[DD-PBE0 on HSE06 geometries] monoclinic ZrO2 in P21/c, Ga on Zr's site next to interstitial F, charge -1, spin 1/2, about C1 symmetry, nucleus: O with 1 O at 2.07 Å and 3 Zr at 2.09 to 2.17 Å, 2.07 Å from the atom with the most spin (remark: this charge is never the stable one): isotropic ¹⁷O hyperfine coupling a = -50.0 MHz, axial ¹⁷O hyperfine coupling b (A∥ = a + 2b) = -59.3 MHz, quadrupole coupling eQVzz/h of ¹⁷O = -3.93 MHz, net spin on the atom (in its Voronoi cell) = 0.354 electrons
[PBEsol on HSE06 geometries] monoclinic HfO2 in P21/c, In on Hf's site next to Y on Hf's site, charge -1, spin 1/2, about C1 symmetry, nucleus: O with 3 Hf at 2.06 to 2.13 Å, 2.54 Å from the atom with the most spin (remark: this charge is never the stable one): isotropic ¹⁷O hyperfine coupling a = -10.2 MHz, axial ¹⁷O hyperfine coupling b (A∥ = a + 2b) = -17.3 MHz, quadrupole coupling eQVzz/h of ¹⁷O = -1.52 MHz, net spin on the atom (in its Voronoi cell) = 0.110 electrons
[PBEsol on HSE06 geometries] alpha-Al2O3 in R-3c, Y on Al's site next to interstitial O, charge +2, spin 1, about C1 symmetry, nucleus: O with 3 Al at 1.88 to 2.00 Å and 1 O at 2.16 Å, with the most spin: isotropic ¹⁷O hyperfine coupling a = -14.3 MHz, axial ¹⁷O hyperfine coupling b (A∥ = a + 2b) = -41.9 MHz, quadrupole coupling eQVzz/h of ¹⁷O = -7.73 MHz, net spin on the atom (in its Voronoi cell) = 0.523 electrons